Calculated properties

## slab model of the orthorhombic Pbcn Hf0.5Zr0.5O2 (111) surface (free-standing, 5 cation layers), indexed on a 4.9 × 5.7 × 5.2 Å cell, Hf and Zr in alternate planes, in-plane lattice relaxed, with areas as cut, bare
r²SCAN+rVV10 results
remark: this method missed its lab check; the film left that phase as it relaxed, and what it became depends on the search
percent change in the distance between cation planes 1 and 2 with respect to the bulk (counting inward from each surface and averaging the two): 15.2 %
percent change in the distance between cation planes 2 and 3 with respect to the bulk (counting inward from each surface and averaging the two): 15.6 %